Computed values

Crystal & Space group & System & Method & Result \\
\hline
LaAgMo2O8 & I-4 & at 20 GPa & r2SCAN & cell length a 5.142 Å; unit cell dimension c 10.70 Å; D_calc 6.654 g/cm3; nearest-neighbor distance averaged over all atoms 1.866 Å; smallest first-neighbour distance of silver 2.342 Å; longest Ag bond length in the first coordination shell 2.392 Å \\
VCr7 & I4/mmm & - & PBEsol+SOC & electronic density of states near the Fermi level (within about 0.2 eV) 0.617 states/eV per atom \\